{"formula": "Ag3 Mn1 O8 P2", "sg": "P1̄", "xc": "r2SCAN", "calculated widest gap near the Fermi level [eV]": 1.148, "calculated gap between filled and empty levels [eV]": 1.148}
{"formula": "As4 Cd1 Sn2 Zn1", "sg": "I4̄", "case": "neutral zinc vacancy, 40 atoms per supercell", "xc": "r2SCAN", "calculated widest gap near the Fermi level [eV]": 0.228, "calculated gap between filled and empty levels [eV]": 0.000}
{"formula": "Al5 As6 Ga1", "sg": "C222", "xc": "evGW0@r²SCAN", "calculated widest gap near the Fermi level [eV]": 1.729, "calculated gap between filled and empty levels [eV]": 1.729}
{"formula": "ordered Cd₀.₅Hg₀.₅Te", "case": "substitutional gallium on the mercury site in a sheet, substitution level 1/8", "xc": "HSE06", "calculated widest gap near the Fermi level [eV]": 1.160, "calculated gap between filled and empty levels [eV]": 0.000}